First-principles data

YSi2(103) [I41/amd] on top of ZrSiO4(110) [I41/amd] by r²SCAN+rVV10 => minimum atom–atom distance between film and substrate 1.82 Å, interfacial dipole -0.224 eV
I4/mmm Gd2BiO2(001) on Fd-3m ZnGa2O4(100) by r²SCAN+rVV10 => minimum atom–atom distance between film and substrate 2.25 Å
InAs/InP0.875As0.125 on a (001) InAs0.75P0.25 substrate by HSE06 + spin-orbit coupling => conduction band offset of the second layer with respect to the first layer 0.404 eV, valence band offset of the first layer with respect to the second layer 0.288 eV, computed band gap E_g of the first layer 0.308 eV, computed band gap E_g of the second layer 1.00 eV
rock-salt TiN (Fm-3m) by r²SCAN => misfit strain for the best symmetry-preserving match to 4H-SiC(0001) 2.8 %, area of the smallest cell lattice-matched to 4H-SiC(0001) to within 2% 98 Å², epitaxial strain on 4H-SiC(0001) at the optimal symmetry-conserving simple lattice match 2.8 %, strain ε of the best simple epitaxial fit to 4H-SiC(0001) 2.8 %
Pm-3m CuAu3(110) on Pna21 CdP2(100) by r²SCAN+rVV10 => minimum atom–atom distance between film and substrate 2.34 Å, interfacial dipole 0.881 eV
Na(100) [Im-3m] on top of Ir4Si5(001) [P21/m] by r²SCAN+rVV10 => work of interfacial separation 1.50 J/m^2, minimum atom–atom distance between film and substrate 2.83 Å, contact potential difference V_CPD -2.06 eV
Ga2AsP(001) [P-4m2] [zincblende (100)] on top of Y2MoO6(100) [C2/c] by r²SCAN+rVV10 => work of interfacial separation 0.742 J/m^2, minimum atom–atom distance between film and substrate 1.96 Å, interfacial dipole 0.684 eV
ZnGa2O4(111) [Fd-3m]/BiTaO4(010) [Pnna] by r²SCAN+rVV10 with HSE06 band edges => valence band offset of the film with respect to the substrate -0.263 eV, conduction band offset of the film with respect to the substrate -0.0576 eV
CaCu6Ge2 (P4/mmm) by r²SCAN => bulk elastic modulus 105 GPa
monoclinic O1 Sc4 Zr1 (C2/m) by r²SCAN => ρ 4.01 g/cm^3, signed distance to the hull of all other phases (positive above) 73 meV per atom, cohesive energy of the solid 5.11 eV/atom, DOS at the Fermi level 1.06 per eV per atom
InGaP2(112) [P-4m2] [zincblende (110)] on top of NiFe2O4(100) [Imma] [spinel (110)] by r²SCAN+rVV10 => work of interfacial separation 1.52 J/m^2, minimum atom–atom distance between film and substrate 1.95 Å, interfacial dipole -0.111 eV
Fm-3m Rh(100) on P-4m2 AlInAs2(001) [zincblende (100)] by r²SCAN+rVV10 => minimum atom–atom distance between film and substrate 2.38 Å, interfacial dipole 1.11 eV
vertical HfSeS/MoTeS heterostructure of monolayers by r²SCAN+rVV10 with HSE06 band edges => conduction band offset of the top layer with respect to the bottom layer 0.0164 eV
ScW gate on amorphous SiO2 by r²SCAN (remark: a learned potential made the glass) => gate electrode EWF 3.34 eV, work function Φ of the detached electrode 3.04 eV, unrelaxed W_sep 3.29 J/m^2
LaCuOSe(100) [P4/nmm] on top of WSe2(0001) [P63/mmc] by r²SCAN+rVV10 => work of interfacial separation 0.427 J/m^2, minimum atom–atom distance between film and substrate 3.30 Å, interfacial dipole -0.187 eV
BaZrN2(001) [P4/nmm] covered by V(110) [Im-3m], fit 2 by r²SCAN+rVV10 with HSE06 band edges (remark: this method failed a lab check: a barrier's change between two metals on one substrate) => φ_Bn 0.334 eV, φ_Bp 1.65 eV